DFT results

DFT-r2SCAN gives monoclinic Be₂ZnSe₃ (Cc, monoclinic) (+2.4% biaxial strain in the (001) plane) a unit cell dimension a of 6.673 Å, a b of 11.59 Å, a lattice parameter c of 6.459 Å, a crystallographic density Dx of 4.524 g cm⁻³, an average nearest-neighbor distance of 2.285 Å and a minimum distance from Be to its nearest neighbors of 2.252 Å.